Calculated properties

* NiCaSiN (P4/nmm, No. 129): r²SCAN absorption of a small sphere in water (400 to 700 nm) 19 μm²/μm³, absorption of a small sphere in water (700 to 1350 nm) 9.6 μm²/μm³